First-principles data

When cubic Cs2CuAlBr6 (Fm-3m, #225) is calculated with PBE+D4+U, the electron effective mass m* is 0.20 mₑ.
When tetragonal Ti2RuFe (P4/mmm, #123) is calculated with DFT-PBE, the average vF is 3.528 10⁵ m/s.
When NaLiMg2F6 (Amm2) (-2% biaxial strain in the (100) plane) is calculated with PBEsol+D3, the theoretical minimum vertical band gap is 7.076 eV.
When trigonal GeHfO4 (P-3m1, #164) (P3m1 ordering, 38% unlike pairs) is calculated with r2SCAN+rVV10, the mh* (harmonic average over directions) is 1.554 mₑ and the energy difference ΔE with respect to the P-6m2 ordered configuration is 66.41 meV per atom.
When rhombohedral RbZn2BO3F2 (R32, #155) is calculated with SCAN, the V/N is 15.8 A^3/atom.
When a 2D sheet of GaS (biaxial strain ε∥ = -1.5%) is calculated with CHGNet 0.3.0 (machine-learned potential), the lowest zone-centre optic mode frequency (negative when imaginary) is 19.94 1/cm.
We ran DFT-PBE on tetragonal ordered Hf0.5Zr0.5N (P4/mmm, #123) (lattice fixed to that of HfZrC2) and found that its D(E) averaged from about 0.2 eV below to about 0.2 eV above EF is 0.348 states/eV per atom, its average vF is 9.097 10⁵ m/s, its isotropically averaged Drude plasma energy is 8.396 eV, its free-carrier plasma energy in the ab plane is 8.399 eV, its intraband plasma frequency ωp (E ∥ c) is 8.391 eV and its ρ × λ (directional average) is 6.969 10⁻¹⁶ Ω m².
We ran DFT-PBE on L12-ordered Fe3Pt and found that its ΔEf is -0.09 eV/atom.
We ran DFT-r2SCAN on trigonal Nb3VC3Si (P3m1, #156) (uniaxial strain ∥ [1-100]: -2%) and found that its mean transverse normal strain is 0.661 %.
When monoclinic In3Al2GaP3As3 (Cm, #8) is calculated with DFT-PBE, the mh* (harmonic average over directions) is 0.133 mₑ.
We ran DFT-r2SCAN on a 2D sheet of ZrI2 and found that its valence band maximum below the vacuum level is 4.32 eV.
When orthorhombic Ta2MoSi6 (C222, #21) is calculated with DFT-PBE, the D(E) averaged from about 0.2 eV below to about 0.2 eV above EF is 0.313 states/eV per atom.